{"formula": "Ti3Cu4", "sg": "I4/mmm", "case": "-1.2% biaxial strain in the (001) plane", "xc": "PBEsol+DMFT", "largest persistent d-electron local moment in the paramagnet [μB]": 0.379, "largest equal-time local magnetic moment of any d shell [μB]": 1.700, "mass enhancement factor": 1.323}